Computed values

Calculations on SrI₂Br₄ (I4₁/a) with HSE06 yield a computed least direct gap of 2.04 eV and a computed band gap with spin-orbit coupling of 1.95 eV.
Calculations on La₃Re₃O₁₁ (Pn-3) with PBEsol yield a density of 9.25 g/cm³, an energy above competing phases of 32 meV/atom and a states at Fermi level of 0.07 per eV per atom.